Simulation summary

crystal; system; theory; remark; ¹⁷O quadrupolar coupling constant C_Q [MHz]
amorphous InGaZnO4 generated with a cooling rate of 3 K/ps; "O atom (bonded to 1 In and 2 Ga; 3.28 Å from the defect) at an O vacancy holding two H (charge +2; as one H on metal and a hydroxyl; the missing O was bonded to 2 In and 1 Ga; nearest metals Ga at 1.9 Å, In at 2.0 Å, In at 2.3 Å, Ga at 3.3 Å and Zn at 3.6 Å)"; HSE06 on r2SCAN geometries; "such values missed their lab check; a learned potential made the glass"; 6.24